Computed values

CdS (10-10) (space group P6_3mc), 10.9 Å film by WC => electron affinity 4.63 eV; vs experiment: CdS (wurtzite, P63mc): electron affinity = 4.73 eV
Ga2AsBi (11-20) (space group R3m), 8.4 Å film by DFT-LDA => electron affinity 4.10 eV
ZrTiO4 (100) (space group Pmn2_1), 5.8 Å film by r2SCAN meta-GGA => electron affinity 3.22 eV
fluorite CdF2 (111) (space group Fm-3m), 9.3 Å film by revTPSS => electron affinity 4.78 eV; vs experiment: CdF2 (fluorite, Fm-3m): electron affinity = 4 eV (single crystal, photoemission yield)
NaBiF4 (11-20) (space group R-3m), 6.2 Å film by PBE0@PBE => electron affinity 2.03 eV
GeBiSbTe4, isolated sheet by SCAN (remark: doubtful) => electron affinity 4.18 eV
LuInO3 (10-11) (space group R-3), 9.2 Å film by DFT (PBEsol) => electron affinity 3.46 eV
rock-salt LiF (110), 7.2 Å film by PBE+D3(BJ) => electron affinity 1.11 eV; vs experiment: LiF (Fm-3m): electron affinity = 1 eV (nanostructure, 15 nm nanocrystalline film on Si(001), not epitaxial, (e)
HfSiO4 (010) (space group Cmmm), 16.3 Å film by DFT (PBE) => electron affinity 5.45 eV
Sn2PtS3Se3 (space group Cm), sheet, 2 layers by DFT-LDA (remark: doubtful) => electron affinity 5.06 eV
BiSbTe3 (space group R3m), isolated sheet, 3 layers by PBE+D3(BJ) (remark: doubtful) => electron affinity 4.33 eV
In3GaAlP5 (11-20) (space group R3m), 4.0 Å film by DFT (PBEsol) => electron affinity 3.74 eV
W4SeS7, neutral missing S atom (v_S) (site 2 of 3) in a sheet, 36-atom cell by DFT (PBE) (remark: doubtful) => electron affinity 4.23 eV
α-SnO (space group P4/nmm), sheet, 4 layers by DFT-LDA => electron affinity 3.91 eV; vs experiment: SnO (P4/nmm): electron affinity = 3.8 eV (printed film about 4 nm thick, UPS)
Cd2SbPS6 (space group Cm), isolated sheet, 1 layer by PBE+D3(BJ) (remark: doubtful) => electron affinity 4.64 eV
PdPtTe2 (11-20) (space group R3m), 4.0 Å film by PW91 => electron affinity 4.99 eV
RbO (100) (space group Immm), 8.3 Å film by DFT (PBE) => electron affinity 0.97 eV
WMoTe4 (space group Cm), sheet, 3 layers by PBE+D3(BJ) (remark: doubtful) => electron affinity 3.85 eV
PbS, (001)-oriented film, about 15 Å thick, with Cd for the outermost Pb by HSE06 hybrid DFT => electron affinity 4.80 eV
hexagonal CdTe (10-10), 4.0 Å film by DFT (PBE) => electron affinity 3.66 eV; vs experiment: CdTe (zinc blende, F-43m): electron affinity = 4.3 eV
SiO2, (0001)-oriented film, about 7 Å thick, with Se for the outermost O by DFT (PBEsol) => electron affinity 4.14 eV
diamond-cubic Ge (space group Fd-3m), (111) surface, 16.6 Å film, hydrogen-capped by DFT (PBE) => electron affinity 4.24 eV
NiTeSe (11-20) (space group P3m1), 3.7 Å film by DFT (PBEsol) => electron affinity 4.31 eV
In5GaSe4S2 (space group Cm), isolated sheet, 2 layers by r²SCAN+D3(BJ) => electron affinity 4.48 eV